Crystal	Symmetry	Method	Bulk elastic modulus [GPa]
Mg4NiO5	I4/m	r²SCAN+U	174